DFT results

Q: What does r²SCAN-D4//PBE0-D3(BJ) give for the gas-phase reaction Al(CF3)Cl2 → AlCl2 + CF3 (remark: not checked against measurements)?
A: The enthalpy of bond dissociation at 298 K is 287.9 kJ mol⁻¹.

Task: estimate the DFT (r2SCAN) result for an In atom (with a share of the trapped electrons; neighbours O at 2.12, 2.13, 2.25, 2.28 and 2.37 Å; nearest metal In at 2.80 Å; 2.38 Å from the defect) at an O vacancy holding one H (charge -1; as H on metal; the missing O was bonded to 2 In and 1 Zn; nearest metals In at 1.4 Å, In at 2.4 Å, Zn at 2.6 Å, Ga at 3.1 Å and In at 3.7 Å) in low-density amorphous structure of InGaZnO4 at 4.75 grams per cubic centimetre (remark: not checked against measurements; a learned potential made the glass; metals trap two of the electrons, and in HSE06 such forms are almost never as stable as charge +1; without the cell's charged background, about 0.2 eV higher per unit of positive charge; with the core hole its sign may differ).
Answer: In 1s BE shift (initial state only) vs. mean In BE of the defect-free film 0.21 eV and initial-state chemical shift of the In 1s XPS binding energy from the same atom's defect-free value -0.01 eV

Task: estimate the rev-vdW-DF2 result for loss of one H atom from adsorbed C2H6 to the surface, forming C2H5* and H*, on Al-terminated CuAl2(001) (θ phase) (remark: not checked against measurements).
Answer: energy change of the surface reaction, each species adsorbed on its own 0.25 eV

Q: What does r²SCAN+rVV10 give for Sn:HfO2, monoclinic P21/c, with Sn on 3.12% of cation sites and uncompensated V_O on 3.12% of O sites (0 GPa, Hf31SnO62 quasirandom supercell, single configuration) (remark: not checked against measurements)?
A: The mean static dielectric constant at fixed strain is 17.6, the average high-frequency dielectric constant ε∞ is 4.80, the minimum principal value of the static relative permittivity tensor at fixed strain is 14.7, the intermediate principal low-frequency dielectric constant at constant strain, ionic plus electronic is 18.4 and the largest principal static relative permittivity ε^S is 19.7.

Task: estimate the DFT (r2SCAN) result for Ge (Fd-3m) substitutionally doped with 1.4×10²¹ cm⁻³ Ga (3.12 at.%) (non-SOC calculation, ordered array of neutral impurities, host at its undoped r2SCAN lattice constants, conduction band edge defined at L) (remark: not checked against measurements).
Answer: free-hole count per dopant 1

Q: What does rev-vdW-DF2//r²SCAN+rVV10 give for the etch step (*O)3SiF + Cl2(g) → (*O)2SiClF + *OCl (Cl2 breaking the Si-O back bond) on OH-functionalized amorphous SiO2 at 4.1 OH/nm² (reacting Si: initial d(Si-F) = 1.58 Å, d(Si-O) = 1.60, 1.61, 1.63 Å, 1.63 Å bond broken, 1.45 nm² supercell) (remark: r2SCAN+rVV10 missed its lab check on barriers; a lower path may exist; one patch of a glass that a learned potential made; one site of one small amorphous model; the reference surface relaxed to a lower form; the surface is metastable, as it has a lower form)?
A: The ΔE‡ relative to the adsorbed reactants is 2.99 eV, the relative TS energy (separated reactants = 0) is 2.58 eV, the reverse activation barrier is 2.00 eV and the overall activation barrier ΔE‡ (largest uphill difference between any state and a subsequent one) is 2.99 eV.

Task: estimate the RPBE ΔSCF on r²SCAN+rVV10 geometries result for a surface Ru atom (bonded to H, 6 Al and 4 Ru; 0.1 Å above the adsorbate-free surface's top heavy atom; one of 2 alike) beside intact adsorbed SiMe3(NHSiMe3) on pristine RuAl (110) facet (adsorbate coverage of 1.00 per nm²) (remark: its lab check passed, but had no case like this; its calibration, in a metal, may not carry over; at best metastable, as a reacted form is lower).
Answer: binding energy of the Ru 3d5/2 photoemission line (zero at the Fermi level, calibrated using one measured line) 278.64 eV

Q: What does r²SCAN+rVV10//rev-vdW-DF2 give for Si3H8* + Br* → SiH3SiH2SiH2* + HBr* on Si-terminated Mo3Si(110) (remark: the same calculation in rev-vdW-DF2 missed its lab check)?
A: The energy barrier measured from the isolated adsorbed reactants is 1.05 eV.

Task: estimate the optB88-vdW//r²SCAN+rVV10 result for octylphosphonic acid adsorbed on clean (110) surface of tungsten (1.48 nm² of surface per supercell) (remark: not checked against measurements; crowded by its periodic images).
Answer: molecular adsorption energy, E(surface + molecule) − E(surface) − E(molecule) -2.31 eV

Q: What does optB88-vdW//rev-vdW-DF2 give for the HCl adsorbate on (021)-oriented C49 TiSi2 terminated by its Si plane (lattice constants a < c < b) (remark: the same calculation in rev-vdW-DF2 missed its lab check on binding energies)?
A: The adsorption free energy in the harmonic approximation at 200 °C and 10 Pa is 0.70 eV, the adsorption free energy in the harmonic approximation at 300 °C and 10 Pa is 0.89 eV and the adsorption free energy in the harmonic approximation at 400 °C and 10 Pa is 1.09 eV.

Task: estimate the DFT (r2SCAN) result for the complex formed by a substitutional boron dopant and a substitutional tin dopant in c-silicon (charge -1, C3v symmetry, local vibrational mode: the 2nd highest of 2).
Answer: mode kinetic energy fraction on the defect B 0.83, fraction of the mode's kinetic energy on a Si atom 2.06 Å from the defect's B atom (largest fraction among 3 such atoms) 0.04, 2nd largest fractional contribution to the mode kinetic energy among the 3 Si neighbours 2.06 Å away from the B of the defect 0.04, mode KE fraction on one Si at 2.06 Å from defect B (3rd highest of 3 values) 0.04 and angle of the mode eigenvector to a ⟨111⟩ axis at the defect's boron atom 0 degrees

Task: estimate the r²SCAN+rVV10 result for Y,Ta-codoped polar orthorhombic ZrO2 (Pca2₁) with 6.25% Y and 6.25% Ta on the cation sites (ε = -2% (biaxial), (001) film, Zr28Y2Ta2O64 SQS supercell, uniform P reversal, spacer and polar layers trading places).
Answer: average anion displacement during polarization switching, measured against the cations 0.605 Å and effective anion charge averaged over the switching path -2.05 e

Task: estimate the r²SCAN+rVV10 result for single Mg atom on freestanding 1T-PtSe2 monolayer with two Se vacancies at nearest sites on opposite faces (remark: not checked against measurements; leaving the opening costs more).
Answer: energy barrier for passing through the monolayer from the landing site 0.98 eV

Q: What does ωB97M-V//ωB97X-D3(BJ) give for gaseous Ir(CO)2(NO) (name: dicarbonyl(nitrosyl)iridium)?
A: The Ir 5d component of the MO emptied upon vertical ionization is 78 %, the Ir 6s component of the MO emptied upon vertical ionization is 20 % and the root-mean-square (RMS) radius of the orbital from which the electron is removed in vertical ionization is 1.2 Å.

Task: estimate the transition-state theory on rev-vdW-DF2//r²SCAN+rVV10 result for the reaction Ru(PhEt)(Et-chd) → Ru(PhEt)* + Et-chd (Ru(PhEt)(Et-chd) = (1-ethyl-1,4-cyclohexadiene)(ethylbenzene)ruthenium) on a-TiO2 with an OH site density of 4.1 sites/nm² (1.46 nm² periodic slab, gas held at 10 Pa) (remark: this method missed its lab check on sticking probabilities; a higher saddle may lie on the way; a lower path may exist; an upper limit; crowded by its periodic images; its electronic state is in doubt; may be too low, as electrons probably enter the slab's coarsely sampled conduction band; one patch of a glass that a learned potential made).
Answer: kB T² d ln k/dT for the reaction from the adsorbed state at 250 °C 1.29 eV and log k (base 10, k in s⁻¹) for the surface reaction from the adsorbed state at 250 °C 0.4

Q: What does rev-vdW-DF2//r²SCAN+rVV10 give for the reaction OH* + tBuCOOH → O2CtBu* + H2O (tBuCOOH = pivalic acid) on amorphous Al2O3 with 7.2 OH per nm² (1.11 nm² cell) (remark: not checked against measurements; one patch of a glass that a learned potential made; other bonds change too; the slab has a lower form)?
A: The ΔE_rxn (separated reactants → separated products) is -0.13 eV and the desorption energy of the gaseous by-product is 1.04 eV.

Q: What does r²SCAN-D4//ωB97X-D3(BJ) give for the reaction Hf(GeH3)Cl3(g) + e⁻ → HfCl3(g) + GeH3⁻(g) (remark: not checked against measurements)?
A: The thermodynamic threshold (T = 0 K) is 0.97 eV.

Task: estimate the r²SCAN+rVV10 result for the reaction P-O + H2O → P-OH + H-O of one molecule with one P-O bond in BPSG with an atomic ratio B:P:Si = 3:2:14 (modeled as Si28B6P4O75) (attack on P with 4 O ligands, at one bond of length 1.58 Å selected for a low TS, leaving O attached to 1 P and 1 Si at 131° relative to the bond) (remark: this method missed its lab check on reaction energies; the glass is a bond-switching model).
Answer: free energy change of the reaction at 25 °C with every gaseous species at 1 bar -0.13 eV, free energy change of the reaction at 400 °C with every gaseous species at 1 bar 0.48 eV and free energy change of the reaction at 900 °C with every gaseous species at 1 bar 1.24 eV

Q: What does scalar-relativistic MP2 give for an isolated pair of neutral Cr and Zr atoms (lowest electronic state found, classical scattering by the repulsive part of the potential, by centre-of-mass energy) (remark: not checked against measurements; less sure, as one determinant describes the pair poorly; far from CCSD(T), as second order isn't enough)?
A: The elastic momentum-transfer cross section Qm at 100 eV is 3.56 Å², the elastic momentum-transfer cross section Qm at 300 eV is 2.35 Å², the elastic momentum-transfer cross section Qm at 1000 eV is 1.33 Å² and the elastic momentum-transfer cross section Qm at 3000 eV is 0.674 Å².

Q: What does r²SCAN+rVV10 give for a free-standing (011) film of 8 cation layers cut from polar orthorhombic (Pca21) Hf0.5Zr0.5O2 (polar axis c, Hf and Zr in alternate planes, at -3% biaxial strain, bare, faces named by its polarization as cut) (remark: not checked against measurements; the film left that phase as it relaxed, and what it became depends on the search)?
A: The average net cation charge from Bader analysis in cation layer 7, counted from the face with positive bound charge is 2.64 e and the average net cation charge from Bader analysis in cation layer 8, counted from the face with positive bound charge is 2.61 e.

Task: estimate the DFT (r2SCAN) result for an O atom (bonded to 4 In; 3.14 Å from the defect) at interstitial H (charge -1; as H on metal; nearest metals In at 1.8 Å, In at 2.1 Å, In at 2.7 Å, Zn at 3.1 Å and Zn at 3.4 Å) in a-InZnO (In:Zn = 2:1) (remark: not checked against measurements; a learned potential made the glass; usually not the lowest form at this charge; without the cell's charged background, about 0.2 eV higher per unit of positive charge; with the core hole its sign may differ).
Answer: O 1s BE shift (initial state only) vs. mean O BE of the defect-free film 0.72 eV and initial-state chemical shift of the O 1s XPS binding energy from the same atom's defect-free value -0.02 eV

Task: estimate the PBEsol ΔSCF on r²SCAN geometries result for the complex formed by arsenic incorporated on the germanium sublattice and the hydrogen interstitial in rutile germanium dioxide (P42/mnm) (charge 0, atom: O with 2 Ge at 1.82 to 1.84 Å and 1 As at 2.10 Å, 2.1 Å from the defect) (remark: such values missed their lab check).
Answer: O 1s binding energy shift with respect to the pristine bulk -0.71 eV

Q: What does r²SCAN+rVV10//rev-vdW-DF2 give for the reaction Ir(EtCp)* → Ir(cyclo[C(CHCH3)CHCHCHCH])* + H* on Ir(111) (remark: this method puts whole depositions too far uphill)?
A: The energy change of the surface reaction, each species adsorbed on its own is 0.04 eV.

Q: What does ωB97M-V//ωB97X-D3(BJ) give for Cl⁻ loss from gaseous GeCl4(py) upon electron attachment to leave GeCl3(py) (py: pyridine) (remark: not checked against measurements)?
A: The thermodynamic threshold (T = 0 K) is -0.27 eV.